Simulation summary

According to r2SCAN with half a core hole, an O atom (neighbours In at 2.05 Å (which has 5 O), In at 2.06 Å (5 O), In at 2.16 Å (6 O); 2.6 Å from the defect) at an O vacancy (charge +2; the missing O was bonded to 4 In; nearest metals In at 2.3 Å, In at 2.4 Å, In at 2.5 Å, In at 2.8 Å and In at 3.0 Å) in a-In-Ga-O (cation ratio In:Ga = 2:1) (1 eV smearing, energy calibration from the experimental ZnO peak position) (remark: not checked against measurements; a learned potential made the glass) has an absolute height of the 1st of 5 peaks in the oxygen K-edge absorption spectrum of 0.95 Mb, a X-ray absorption cross-section σ at the 2nd of 5 O K-edge peaks of 1.00 Mb, a σ_peak (O K-edge XAS, peak 3 of 5) of 0.69 Mb, a maximum cross-section of the 4th of 5 peaks in the O K-edge absorption spectrum of 0.76 Mb and a maximum cross-section of the 5th of 5 peaks in the O K-edge absorption spectrum of 0.48 Mb.

According to transition-state theory on rev-vdW-DF2//r2SCAN+rVV10, the reaction O-H* + Si2Cl6 → O-Si(SiCl3)Cl2* + HCl (first ligand exchange; SiCl3 = trichlorosilyl) on hydroxylated Al2O3(0001) of the α phase, with 5.1 terminal and 5.1 bridging OH groups per nm² (slab area 1.37 nm² per cell) (remark: r2SCAN+rVV10 missed its lab check on barriers; a higher saddle may lie on the way) has a log10(k/s⁻¹) from the adsorbed state at 300 °C of 10.5 and a log10(k/s⁻¹) from the adsorbed state at 400 °C of 10.7.

At the r²SCAN level, Si-on-Hf substitutional defect near the amorphous HfO2/amorphous In3GaZn2O8 heterointerface (within a-HfO2, 1.5 Å beyond interface 1, first shell of 6 O) (remark: one site in one model; shallow levels aren't counted) shows a stable charge q between the valence and conduction band edges of a-In3GaZn2O8 of 0.00 e.

According to r²SCAN, Sn at the coincidence interface of Ru(0001) with Ti(0001) (most stable site, one solute atom per 1.01 nm², matched at 16:13 surface cells, rotated by 13.9°, Ti strained by 2.2% and 2.2%) (remark: an idealized interface, with no sites tried inside the Ti) has a d_min(Sn-Ru) at the Sn solute of 2.71 Å, a d_min(Sn-Ti) at the Sn solute of 2.80 Å, a magnetic moment of the Sn solute (Hirshfeld) of 0.00 μ_B and a Voronoi polyhedral volume of the Sn solute atom of 15.3 Å3.

According to ωB97X-D3(BJ), the transition state of the gas-phase ligand exchange Sc(Me-amd)Cp2 + SiH2Cl2 → ScCp2Cl + SiH2ClN(C(CH3)(NCH3))(CH3) (singlet path, step 2 of 2; Me-amd: N,N'-dimethylacetamidinate) has a Si-N bond distance (bond that forms during the reaction) of 1.84 Å and a Si-N MBO (bond formed on reaction) of 0.80.

At the r2SCAN ΔSCF on r2SCAN+rVV10 geometries level, a C atom (in C2H6Al; bonded to 3 H and Al) of reacted AlHMe2 (split into C2H6Al (on Si and Ti) and H (on Si and Ti)) on clean (001)-oriented C54 TiSi2 surface (coverage 0.64 × 10¹⁴ cm⁻²) (remark: its lab check passed, but had no case like this; the thin slab distorts; the surface is metastable, as it has a lower form; other products may be lower) shows a C 1s core-level binding energy relative to EF (calibrated against one experimental peak) of 284.15 eV.

According to HSE06 + one-dimensional multiphonon theory, the Os_Cd defect in zinc-blende CdTe (total magnetic moment 2 μB for q = 0 and 3 μB for q = -1) (remark: the spin is unsure; a lower electronic state was found; such values missed their lab check badly, and real capture can be far faster) has a direct nonradiative multiphonon electron capture cross section at T = 300 K, initial charge state 0 of 3.9e-16 cm², a direct nonradiative multiphonon electron capture cross section at T = 150 K, initial charge state 0 of 7.1e-16 cm², a direct nonradiative multiphonon electron capture cross section at T = 450 K, initial charge state 0 of 2.7e-16 cm², a Cn (300 K, direct multiphonon capture, defect charge q = 0 before capture) of 1.5e-08 cm³/s and a thermal activation energy of σn near 300 K, electron capture at q = 0 of -0.02 eV.

According to RPBE on r2SCAN geometries, V on Ta's site in Ta2C [P-3m1] (remark: not checked against measurements) has a defect formation energy of dissolved V, chemical potentials fixed by bulk V and bulk Ta of 0.49 eV.